Q: What does r2SCAN molecular dynamics give for the Si PKA in cubic SiGe (space group F-43m) (E_PKA = 20.6 eV, one run, T = 0 K, 144 atoms, CN = 4 (Ge), initial velocity ≈3° off [110] and 38° off the PKA→bonded neighbor vector, impact parameter b = 0.2 Å to Si 3.9 Å ahead)?
A: The time to peak potential energy is 158.2 fs, the PKA displacement at the potential energy maximum is 4.57 Å, the minimum Ge–Ge distance reached in the cell is 2.28 Å, the d_min(Ge–Si) reached in the cell is 1.76 Å and the minimum Si–Si distance reached in the cell is 2.04 Å.

Task: estimate the r2SCAN molecular dynamics result for the N PKA in Si₃N₄ (β-Si3N4 structure, on a threefold axis, bonded to 3 Si, 182-atom cell at 0 K, kicked along [-0.73 0.22 0.51 1], 40° from pointing at a bonded neighbour, on a line that passes 0.4 Å from the Si atom 4.3 Å ahead, one trajectory after a recoil of 15.7 eV).
Answer: time to peak potential energy 40.1 fs, PKA displacement at the potential energy maximum 2.00 Å, minimum N–N distance reached in the cell 1.29 Å, d_min(N–Si) reached in the cell 1.35 Å and minimum Si–Si distance reached in the cell 2.27 Å

Task: estimate the r2SCAN molecular dynamics result for the Al PKA in Al₂O₃ (corundum phase, site bonded to 6 oxygen atoms, 190-atom box at 0 K, one simulation with 39.1 eV transferred to the atom, knocked about 3° off one of its bonds toward that neighbor, 3° from head-on with a bonded neighbor, 115° from the c direction, initial line of flight missing the oxygen atom 1.9 Å ahead by 0.1 Å).
Answer: time to peak potential energy 34.2 fs, PKA displacement at the potential energy maximum 0.81 Å, minimum Al–Al distance reached in the cell 2.15 Å, d_min(Al–O) reached in the cell 1.14 Å and minimum O–O distance reached in the cell 1.32 Å

Q: What does r2SCAN molecular dynamics give for a recoiling Si atom in Si (space group Fd-3m) (bonded to 4 Si, 144-atom cell at 0 K, kicked along [-0.49 -1 -0.87], 56° from pointing at a bonded neighbour, on a line that passes 1.4 Å from the Si atom 3.6 Å ahead, one trajectory after a recoil of 18.8 eV)?
A: The time to peak potential energy is 134.9 fs, the PKA displacement at the potential energy maximum is 5.42 Å and the minimum Si–Si distance reached in the cell is 1.83 Å.